Computed values

At the BLYP level, the (11-20) surface of SrPdP in P-6m2 (8.2 Å film) shows a density of states within about 0.2 eV of the Fermi energy of 0.671 states/eV per atom.

At the DFT (r2SCAN) level, the (100) surface plane of tetragonal LaPtAlSi<sub>2</sub> in I4mm, #107 (slab thickness = 8.7 Å) shows a density of states within about 0.2 eV of the Fermi energy of 0.394 states/eV per atom.

At the DFT-PBEsol level, a (10-10) film of Y3PSe2 (about 14 Å thick ({211} on the underlying cubic axes), with La for the outermost Y) shows a density of states within about 0.2 eV of the Fermi energy of 0.433 states/eV per atom.

At the DFT (LDA) level, the (100) surface plane of tetragonal HfRuPtSi<sub>2</sub> in I-4m2, #119 (slab thickness = 5.9 Å) shows a density of states within about 0.2 eV of the Fermi energy of 0.734 states/eV per atom.

At the MVS level, monoclinic Ti<sub>3</sub>Te<sub>4</sub> in C2/m, #12 shows a density of states within about 0.2 eV of the Fermi energy of 0.891 states/eV per atom.

According to PBEsol+SOC, the (10-10) surface plane of hexagonal MnAl<sub>6</sub>Si<sub>2</sub> in P-62m, #189 (slab thickness = 5.9 Å) has a density of states within about 0.2 eV of the Fermi energy of 0.401 states/eV per atom, a maximum spin magnetic moment on a single atom of 1.157 Bohr magnetons and a maximum on-site orbital magnetic moment (absolute value) of 0.007 Bohr magnetons.

At the hybrid DFT (HSE06) level, the (010) surface plane of orthorhombic ZrTiN in Pmmn, #59 (slab thickness = 10.3 Å) shows a density of states within about 0.2 eV of the Fermi energy of 0.526 states/eV per atom.

At the DFT-PBEsol level, a (111) film of Rh<sub>3</sub>Ga (roughly 13 Å in thickness, outermost Ga sites occupied by Al) shows a density of states within about 0.2 eV of the Fermi energy of 1.276 states/eV per atom.

At the DFT (r2SCAN) level, the (001) surface plane of oP10-chromium tetraboride (slab thickness = 8.5 Å) shows a density of states within about 0.2 eV of the Fermi energy of 0.207 states/eV per atom, a spin polarisation near the Fermi level of -23.77 % and a maximum spin magnetic moment on a single atom of 1.082 Bohr magnetons.

According to DFT-PBEsol, the (100) surface plane of tetragonal Rh<sub>2</sub>AgSn<sub>2</sub> in P4/mbm, #127 (slab thickness = 11.3 Å) has a density of states within about 0.2 eV of the Fermi energy of 0.562 states/eV per atom.

According to DFT (LDA), the (11-20) surface plane of body-centered cubic vanadium (slab thickness = 10.7 Å) has a density of states within about 0.2 eV of the Fermi energy of 1.664 states/eV per atom.

At the HISS level, the (10-10) surface plane of trigonal PdNiIn<sub>3</sub> in P-3m1, #164 (slab thickness = 11.5 Å) shows a density of states within about 0.2 eV of the Fermi energy of 0.337 states/eV per atom.

According to hybrid DFT (HSE06), the (010) surface plane of monoclinic La<sub>6</sub>Te<sub>3</sub>SeS<sub>2</sub> in C2/m, #12 (slab thickness = 19.3 Å) has a density of states within about 0.2 eV of the Fermi energy of 0.409 states/eV per atom.

At the MS-PBEl level, cubic TiPdZnAl in F-43m, #216 shows a density of states within about 0.2 eV of the Fermi energy of 0.451 states/eV per atom and a Fermi-surface average of v<sub>F</sub> of 4.430 10⁵ m/s.

At the DFT (r2SCAN) level, the (110) surface plane of cubic TiTaMoCo in F-43m, #216 (slab thickness = 8.7 Å) shows a density of states within about 0.2 eV of the Fermi energy of 0.775 states/eV per atom.

According to SOGGA, the (010) surface plane of orthorhombic BaAg in Pnma, #62 (slab thickness = 4.9 Å) (remark: doubtful) has a density of states within about 0.2 eV of the Fermi energy of 0.547 states/eV per atom.